Computed values

DFT-PBEsol run on CdPbBi2 [I-42d] finished: formation energy = 0.19 eV/atom
DFT-HSE06 run on Zn3Al [C2/m] finished: formation energy = 0.04 eV/atom
DFT-PBEsol run on AlNbO4 [I4_1md] finished: formation energy = -2.84 eV/atom
PET-OMat-S (machine-learned potential) run on Ti2Ta2C3 [C2/m] finished: formation energy = -0.81 eV/atom
DFT-PBEsol run on Sn3S2Se [Cmcm] finished: formation energy = -0.45 eV/atom
DFT-HSE06 run on Sn3Si11 [R3m] (remark: doubtful: it includes the strain energy of another functional's geometry) finished: formation energy = 0.13 eV/atom
r2SCAN+SOC run on In2GaAlSb4 [R3m] finished: formation energy = -0.23 eV/atom
optB86b-vdW run on Ta4Si3Ge [C2/m] (remark: doubtful: it includes the strain energy of another functional's geometry) finished: formation energy = -0.19 eV/atom
DFT-r2SCAN run on TiV2Ru [Immm] finished: formation energy = -0.41 eV/atom
r2SCAN+rVV10 run on Li2Pd3O4 [Immm] finished: formation energy = -1.07 eV/atom
DFT-PBEsol run on Zr3Sc3Ru2Rh4 [I4/mmm] finished: formation energy = -0.83 eV/atom
DFT (LDA) run on Zn4AlGa3O10 [Fmm2] (remark: doubtful: it includes the strain energy of another functional's geometry) finished: formation energy = -1.90 eV/atom